DFT results

Calculations on the (110) surface of monoclinic Ca<sub>3</sub>Ga<sub>2</sub>N<sub>4</sub> (space group C2/c) (outermost layer Ca, subsurface N, from the bulk band edges) with r²SCAN yield an ionization energy of 2.9 eV.

With r²SCAN, we obtain for the (103) surface of YbAu2Si2 (space group I4/mmm) (ending in Au over Si) a work function φ of 4.4 eV.

With HSE, we obtain for the (001) surface of monoclinic Rb<sub>2</sub>Gd<sub>4</sub>Cu<sub>4</sub>S<sub>9</sub> (space group C2/m) (outermost layer RbCuS, subsurface S, from the bulk band edges) a CBM depth below vacuum of 2.9 eV.

Calculations on a neutral vacant Cr site in cubic Cr<sub>3</sub>Si (space group Pm-3n) (Cr-rich) with r²SCAN yield a defect formation energy of 1.9 eV.

With r²SCAN, we obtain for the (111) surface of Heusler Fe<sub>2</sub>TiSi (outermost layer Ti, subsurface Fe) a work function φ of 3.3 eV.

With DD-RSH-CAM, we obtain for Al on Mg's site in MgZnSeS (space group R3m) a (+/0) donor level above the valence band of 3.82 eV and a (+/0) donor level below the conduction band of 0.04 eV.

With r²SCAN, we obtain for a neutral vacant Cu site in MgCu<sub>2</sub> Laves phase (Cu-rich) an unrelaxed defect formation energy of 1.24 eV and a change in total magnetic moment of 0.0 Bohr magnetons.

With r²SCAN, we obtain for copper dissolved at low concentration in orthorhombic YNiGa<sub>2</sub> (space group Cmcm) (remark: it replaces Ni) a heat of solution ΔH<sub>sol</sub> at the solubility limit of 0.09 eV and a misfit volume ΔV of 1.9 Å³ per solute atom.

With r2SCAN+rVV10, we obtain for orthorhombic PbCN<sub>2</sub> (space group Pnma) an electron affinity E<sub>EA</sub> of the free-standing monolayer of 2.15 eV, a monolayer thickness excluding van der Waals radii of 3.19 Å, a stacking period per layer in the parent crystal of 5.86 Å and a closest atomic contact between neighboring layers of 3.38 Å.

Calculations on interstitial Sr in orthorhombic SrSnO3 (space group Pnma) (in the growth that favours it most) with r2SCAN with HSE06 band edges (remark: further charges may be stable) yield a defect formation energy of the +2 charge state for E<sub>F</sub> at the valence band edge of 0.06 eV, a defect formation energy of the +1 charge state for E<sub>F</sub> at the valence band edge of 3.51 eV and a defect formation energy of the 0 charge state for E<sub>F</sub> at the valence band edge of 7.03 eV.

With HSE, we obtain for the (001) surface of Sr2ScSbO6 (space group P21/c) (ending in 2 O over ScSb, from the bulk band edges) a CBM depth below vacuum of 1.1 eV.

With r²SCAN, we obtain for Al on Y's site next to Ge on Y's site in cubic Y2O3 (space group Ia-3) (remark: some electrons of Al_Y–Ge_Y(-3) may be the host's own; some electrons of Al_Y–Ge_Y(-5) may be the host's own; Al_Y–Ge_Y(-5) may not be converged) a (3−/5−) transition level above the valence band of 4.83 eV.

Calculations on a vacant Cu site in tetragonal Cu<sub>3</sub>PSe<sub>4</sub> (space group I-42m) (site 2a at 0 0 0, in the growth that favours it most) with r2SCAN with HSE06 band edges yield a defect formation energy of the 0 charge state for E<sub>F</sub> at the valence band edge of 0.19 eV and a defect formation energy of the -1 charge state for E<sub>F</sub> at the valence band edge of 0.22 eV.

Calculations on As on Se's site in In2Se3 (space group Imm2) (site 4d at 0 0.35 0.21, in the growth that favours it most) with r2SCAN+rVV10 with HSE06 band edges yield a defect formation energy of the 0 charge state for E<sub>F</sub> at the valence band edge of 1.13 eV and a defect formation energy of the -1 charge state for E<sub>F</sub> at the valence band edge of 1.23 eV.

Calculations on a Cd-on-Hg antisite defect in orthorhombic ordered Hg<sub>0.25</sub>Cd<sub>0.75</sub>Se (space group Pmn2<sub>1</sub>) (in the growth that favours it most) with r2SCAN+rVV10 with HSE06 band edges yield a midgap formation energy of -0.09 eV.

Calculations on the (0001) surface of hexagonal La<sub>2</sub>YMg<sub>6</sub> (space group P6/mmm) (outermost layer 6 Mg, subsurface La<sub>2</sub>Y) with r²SCAN yield a work function φ of 3.8 eV.

Calculations on the (010) surface of monoclinic Y<sub>4</sub>N<sub>2</sub>Te<sub>2</sub>Se (space group C2/m) (outermost layer Y<sub>4</sub>N<sub>2</sub>Te<sub>2</sub>Se, subsurface Y<sub>4</sub>N<sub>2</sub>Te<sub>2</sub>Se, from the bulk band edges) with r²SCAN yield an ionization energy of 3.9 eV.

Calculations on substitutional S on the As site adjacent to a vacant Ga site in cubic GaAs with HSE (remark: v_Ga can rearrange into a lower defect) yield a complex binding energy (positive means attraction) for S<sub>As</sub>[+] + Va<sub>Ga</sub>[−] ⇌ (S<sub>As</sub>–Va<sub>Ga</sub>)[0] of 1.00 eV, a complex binding energy (positive means attraction) for S<sub>As</sub>[+] + Va<sub>Ga</sub>[2−] ⇌ (S<sub>As</sub>–Va<sub>Ga</sub>)[−] of 1.19 eV and a complex binding energy (positive means attraction) for S<sub>As</sub>[+] + Va<sub>Ga</sub>[3−] ⇌ (S<sub>As</sub>–Va<sub>Ga</sub>)[2−] of 1.42 eV.

With r2SCAN+rVV10 with HSE06 band edges, we obtain for a vacant H site in ethylene glycol (C<sub>2</sub>H<sub>6</sub>O<sub>2</sub>) (site 4a at 0.12 0.12 0.32) a number of unpaired electrons in the +1 charge state of 0.00, a number of unpaired electrons in the 0 charge state of 1 and a number of unpaired electrons in the -1 charge state of 0.00.

With HSE, we obtain for the (1-10) surface of triclinic LaBN<sub>2</sub> (space group P-1) (outermost layer N, subsurface B<sub>2</sub>N, from the bulk band edges) an ionization energy of 4.8 eV.

Calculations on a self-trapped hole polaron in monoclinic ordered AgGaSe<sub>0.5</sub>S<sub>1.5</sub> (space group C2) with r²SCAN (remark: no self-trapped carrier was found) yield a self-trapping energy of 0.00 eV.

With HSE, we obtain for interstitial H in TiO<sub>2</sub>(B) (remark: further charges may be stable) a (+/0) donor level above the valence band of 3.95 eV and a (+/0) donor level below the conduction band of 0.43 eV.

With r2SCAN with HSE06 band edges, we obtain for O vacancy in Sr2CaMoO6 (space group P21/c) (site 4e at 0.36 0.23 0.05) (remark: further charges may be stable) a number of unpaired electrons in the +2 charge state of 0.00 and a number of unpaired electrons in the +1 charge state of 1.

With HSE, we obtain for Zn on Si's site next to interstitial Co in diamond cubic Si (space group Fd-3m) (remark: another spin is within 0.1 eV) a magnetic moment (q = 0) of 1 Bohr magnetons.